| formula | space group | system | theory | remark | formation energy E_f of the defect with charge -3 for a Fermi level at the top of the valence band [eV] |
|---|---|---|---|---|---|
| GaAl7N8 | #8 | Nb dopant on a Ga site, ordered alloy, under the most favorable growth conditions for the defect, Δμ_Nb = -1.36 eV and Δμ_Ga = -0.01 eV relative to the elemental phases | r2SCAN with HSE06 band edges | an unsure finite-size correction; not checked against measurements | 19.93 |